First-principles data

At the r2SCAN+rVV10 level, Ca2Pb [Pnma] shows a bulk elastic modulus of 31 GPa. At the r2SCAN+rVV10 level, PaCl4F [I4/m] shows a bulk elastic modulus of 16 GPa.